{"formula": "Cu3Au-type MnZn3", "xc": "GGA-PBE", "remark": "not the ground state", "D(E) averaged from about 0.2 eV below to about 0.2 eV above EF [states/eV per atom]": 0.585, "Fermi-surface average of vF [10⁵ m/s]": 5.029, "spin polarisation in the vicinity of the Fermi level [%]": -35.13, "VRH shear modulus G [GPa]": 43.26, "Young's modulus (Voigt–Reuss–Hill average) [GPa]": 110.8, "stiffness matrix element C11 [GPa]": 116.0}